We ran DFT-r2SCAN on Nb6AlPb (P4/nmm) and found that its calculated electronic band gap is 0.00 eV. We ran DFT-r2SCAN on SrLaTl2 (P4/mmm) and found that its calculated electronic band gap is 0.00 eV.